Calculated properties

Task: estimate the r²SCAN+U+rVV10 result for mercury cobalt chloride (HgCo2Cl6) (C2/c).
Answer: energy above the convex hull 74 meV/atom, crystallographic density Dx 3.91 g/cm^3 and SOC-corrected formation energy -0.887 eV per atom

Task: estimate the r²SCAN result for ordered Ta1.5Nb0.5W (P4/mmm).
Answer: ⟨q_Bader⟩(Ta) 0.46 e, ⟨q_Bader⟩(Nb) 0.13 e and ⟨q_Bader⟩(W) -0.75 e